First-principles data

Task: estimate the a mean-field microkinetic model on rev-vdW-DF2 (worse than guessing on published processes) result for MoO$_{2}$F$_{2}$ + HI + H$_{2}$ thermal ALD of Mo on an Mo(110) substrate, reactants dosed in the order listed (doses: 10 Pa for 2 s then 100 Pa for 10 s then 100 Pa for 10 s, with 5 s purges) (remark: this model missed its lab check; saturation is unsure, as dense layers rebuild the surface; no growth of Mo, with solid MoO2 favoured; that may be false, as this functional puts deposition too far uphill).
Answer: net Mo gain per ALD cycle at a substrate temperature of 300 °C 0.00 atoms/nm²